## Ir2AgPt3Ni2Al8 in Amm2
hybrid DFT (HSE06) results
remark: doubtful: it includes the strain energy of another functional's geometry
formation enthalpy: -0.86 eV atom⁻¹

## Mn$_3$Ga$_2$Si in Cmmm
DFT-LDA results
remark: doubtful: it includes the strain energy of another functional's geometry
formation enthalpy: -0.07 eV atom⁻¹

## InAl2P2Bi in Imm2
hybrid DFT (HSE06) results
formation enthalpy: -0.33 eV atom⁻¹

## Ag4TeSe5 in I4/m
DFT (r2SCAN) results
formation enthalpy: -0.08 eV atom⁻¹

## Pb$_2$ZrO$_6$ in P$\bar{3}$m1
DFT (r2SCAN) results
formation enthalpy: -1.82 eV atom⁻¹

## MnGe2SeTe2 in Immm
PET-OMat-S (machine-learned potential) results
remark: not the ground state
formation enthalpy: -0.11 eV atom⁻¹

## La$_6$BiSbO$_6$ in Cm
optPBE-vdW results
remark: doubtful: it includes the strain energy of another functional's geometry
formation enthalpy: -3.01 eV atom⁻¹

## Sn$_5$Ge$_2$C$_3$ in R3m
DFT-LDA results
formation enthalpy: 0.62 eV atom⁻¹

## lithium superoxide (LiO$_2$) in P4$_2$/mnm
RPA@r2SCAN results
formation enthalpy: -0.77 eV atom⁻¹

## Cu$_2$CdSnSeTe$_3$ in P1
DFT (PBEsol) results
formation enthalpy: -0.21 eV atom⁻¹

## SrLa$_2$PbO$_6$ in R$\bar{3}$
DFT (r2SCAN) results
formation enthalpy: -2.79 eV atom⁻¹

## Ag$_2$MgZrSeS$_3$ in Pm
PET-MAD-S 1.6 (machine-learned potential) results
formation enthalpy: -1.09 eV atom⁻¹

## In2Ga3As2P3 in Imm2
DFT (r2SCAN) results
formation enthalpy: -0.42 eV atom⁻¹

## PtFe4Ni3 in C2
DFT (PBEsol) results
formation enthalpy: -0.04 eV atom⁻¹

## ordered Ti$_{0.8}$Zr$_{0.2}$Fe in P4/mmm
hybrid DFT (HSE06) results
formation enthalpy: 0.06 eV atom⁻¹

## Cs$_2$Cd$_2$SbBi in P4mm
DFT-LDA results
formation enthalpy: -0.40 eV atom⁻¹